Calculated properties

- LaSeO [I4/mmm, no. 139]: r²SCAN hole effective mass m_h* harmonically averaged over directions 0.668 mₑ
- InBAl6N8 [P3m1, no. 156]: PET-MAD-S 1.6 (machine-learned potential) volume per atom 10 Å^3/atom
- ZrLa3O [Pm-3m, no. 221]: HSE06 theoretical E_gap 0.0 eV
- CuIr2Ta [I4/mmm, no. 139], (001) in-plane biaxial strain of -0.8%: r2SCAN+SOC volume per atom 14 Å^3/atom
- HfTi5Mo2Ga4 [C2/m], +0.8% biaxial strain in the (001) plane: GGA-PBEsol volume per atom 16 Å^3/atom
- InV2 [I4/mmm, no. 139], [001] axis strained uniaxially by +1.5%: r²SCAN mean ε_trans -0.373 %
- PtSr2H4 [I4/mmm, no. 139], +2% (001) biaxial strain, out-of-plane dimension fixed: r2SCAN+D3(BJ) theoretical E_gap 1.4 eV
- NbMnIrNi [Pmmm]: GGA-PBEsol magnetization M 0.4 Bohr magnetons per atom
- K2TeI4 [I4/mmm, no. 139]: RS-DDH theoretical E_gap 2.9 eV
- Zr2VN3 [Immm]: r²SCAN density of electronic states g(E) within roughly 0.2 eV on either side of the Fermi level 0.287 states/eV per atom, spin polarisation near the Fermi level 16.96 %, max. atomic spin moment m_s 1.976 μB
- Pd2PtTi [P4/mmm, no. 123]: vdW-DF2 (remark: doubtful: the average over energy may be far from the value at the Fermi level itself, and can even change the other way) density of electronic states g(E) within roughly 0.2 eV on either side of the Fermi level 0.675 states/eV per atom, average v_F 1.979 10⁵ m/s
- Al3Pd2Sc [P6/mmm, no. 191]: PET-OMat-S (machine-learned potential) isotropic shear modulus μ (Hill approximation) 58.39 GPa, Hill Young's modulus E_H 150.2 GPa, single-crystal elastic constant C11 176.9 GPa, single-crystal elastic constant C12 69.67 GPa, single-crystal elastic constant C13 84.63 GPa, single-crystal elastic constant C33 239.3 GPa
- AuIrMoV [Pmmm, no. 47]: r²SCAN ρ 15.06 g/cm^3, nearest-neighbor distance averaged over all atoms 2.707 Å, unit cell dimension a 3.804 Å, cell length b 3.852 Å, length of lattice vector c 4.035 Å, Au-site bond length averaged over the 12 nearest neighbours 2.756 Å
- TiZr3Se2Te6 [P2/m, no. 10], (001) in-plane biaxial strain of -1%: r2SCAN+D3(BJ) longest center-to-vertex distance in the Se coordination polyhedron 2.715 Å, lattice strain perpendicular to the (001) planes 0.608 %
- SnLuO2 [C2/m, no. 12]: r²SCAN density of electronic states g(E) within roughly 0.4 eV on either side of the Fermi level 0.126 states/eV per atom, maximum phonon frequency at Γ (simulation cell) 571.0 cm⁻¹
- TaCa3N3 [Cmcm, no. 63]: SG4 theoretical E_gap 0.7 eV